Computed values

MgZn3O4 [P3m1], (11-20) surface, 6.5 Å film by PBEsol -> γ<sub>surf</sub> 1.13 J m-2
LiScO<sub>2</sub> (lithium scandate) [P4<sub>1</sub>2<sub>1</sub>2], (001) surface, 4.9 Å film by r2SCAN -> γ<sub>surf</sub> 1.35 J m-2
bcc Fe [Im-3m], (111) surface, 14.6 Å film by revPBE (remark: doubtful: it includes the strain energy of another functional's geometry) -> γ<sub>surf</sub> 2.60 J m-2 [experiment: Fe (Im-3m): mean surface energy 2.1 J/m² (generally measured just below the melting point)]
SrPd2BiP [I4mm], (110) surface, 6.6 Å film by PBEsol -> γ<sub>surf</sub> 0.73 J m-2
Pt<sub>2</sub>GeCO<sub>2</sub> [Pc], (010) surface, 5.4 Å film by PBEsol -> γ<sub>surf</sub> 0.50 J m-2
RuPdSi<sub>4</sub> [R-3m], (11-20) surface, 8.1 Å film by PET-OMat-S (machine-learned potential) -> γ<sub>surf</sub> 1.10 J m-2
HfNi2Si2 [I4/mmm], (100) surface, 5.6 Å film by MACE-MPA-0 (machine-learned potential) -> γ<sub>surf</sub> 2.07 J m-2
hcp Ru [P63/mmc], (0001) surface, 4.2 Å film by PBEsol -> γ<sub>surf</sub> 2.93 J m-2
NaLiSb2Se4 [Cm], (010) surface, 8.6 Å film by PET-OMat-S (machine-learned potential) -> γ<sub>surf</sub> 0.16 J m-2
CdSiP2 [R3m], (11-20) surface, 5.9 Å film by PBEsol -> γ<sub>surf</sub> 0.47 J m-2
C54 TiSi2 [Fddd], (001) surface, 10.6 Å film by PBEsol -> γ<sub>surf</sub> 2.12 J m-2
ZnGeN<sub>2</sub> (zinc germanium nitride) [R3m], (11-20) surface, 9.5 Å film by PBE+D3 (remark: doubtful: it includes the strain energy of another functional's geometry) -> γ<sub>surf</sub> 1.46 J m-2
PdNi [P-6m2], (11-20) surface, 8.1 Å film by PBE -> γ<sub>surf</sub> 1.56 J m-2
alpha-cristobalite silica [P4<sub>1</sub>2<sub>1</sub>2], (001) surface, 5.3 Å film by BKS (force field) -> γ<sub>surf</sub> 3.13 J m-2 [experiment: SiO2 (amorphous): mean surface energy 0.26 J/m² (296 K, total surface energy, anhydrous, heat of solution)]
Ni3S2 [R32], (10-11) surface, 12.2 Å film by PET-OMat-S (machine-learned potential) -> γ<sub>surf</sub> 0.70 J m-2
AgInS<sub>2</sub> (silver indium sulfide) [R-3m], (11-20) surface, 7.6 Å film by PET-OMat-S (machine-learned potential) -> γ<sub>surf</sub> 0.10 J m-2
wurtzite InN [P63mc], (11-20) surface, 9.0 Å film by AM05 (remark: doubtful: it includes the strain energy of another functional's geometry) -> γ<sub>surf</sub> 1.29 J m-2
YInN<sub>2</sub> [P4/nmm], (100) surface, 6.9 Å film by SevenNet-0 (machine-learned potential) -> γ<sub>surf</sub> 1.43 J m-2
Sb<sub>2</sub>POCl [P4/nmm], (100) surface, 3.9 Å film by PBE+D3(BJ) (remark: doubtful: it includes the strain energy of another functional's geometry) -> γ<sub>surf</sub> 0.47 J m-2
SnGeSeTe [R3m], (11-20) surface, 6.3 Å film by LDA -> γ<sub>surf</sub> 0.58 J m-2
CsCNO [Pnma], (010) surface, 9.6 Å film by PBE (remark: doubtful: it includes the strain energy of another functional's geometry) -> γ<sub>surf</sub> 0.03 J m-2
wurtzite lithium chloride, (10-10) surface, 10.2 Å film by MACE-MPA-0 (machine-learned potential) -> γ<sub>surf</sub> 0.20 J m-2
Ga<sub>4</sub>AlAs<sub>5</sub> [Imm2], (100) surface, 6.0 Å film by PBE+D3(BJ) (remark: doubtful: it includes the strain energy of another functional's geometry) -> γ<sub>surf</sub> 0.90 J m-2
PtCu [P-6m2], (11-20) surface, 5.5 Å film by EAM (force field) -> γ<sub>surf</sub> 2.57 J m-2
CdMnTe2 [P-3m1], (11-20) surface, 6.1 Å film by LDA -> γ<sub>surf</sub> 0.53 J m-2
Zr2TiN3 [I4/mmm], (110) surface, 9.0 Å film by PBE -> γ<sub>surf</sub> 1.30 J m-2
HfZr<sub>2</sub>S<sub>6</sub> [P-3m1], (11-20) surface, 9.4 Å film by PBE (remark: doubtful: it includes the strain energy of another functional's geometry) -> γ<sub>surf</sub> -0.23 J m-2
B2 cobalt aluminide [Pm-3m], (110) surface, 6.0 Å film by SevenNet-0 (machine-learned potential) -> γ<sub>surf</sub> 2.09 J m-2
Al<sub>5</sub>NP<sub>4</sub> [Imm2], (100) surface, 7.5 Å film by PET-OMat-S+D3(BJ) (machine-learned potential) -> γ<sub>surf</sub> 1.07 J m-2
rocksalt lead selenide, (110) surface, 6.6 Å film by r2SCAN+rVV10 (remark: doubtful: it includes the strain energy of another functional's geometry) -> γ<sub>surf</sub> 0.74 J m-2
Ni2In-type Zr<sub>2</sub>Al, (11-20) surface, 7.3 Å film by PET-OMat-S (machine-learned potential) -> γ<sub>surf</sub> 1.57 J m-2
W<sub>3</sub>Mo<sub>2</sub> [Fmmm], (010) surface, 8.9 Å film by PET-OMat-S (machine-learned potential) -> γ<sub>surf</sub> 3.04 J m-2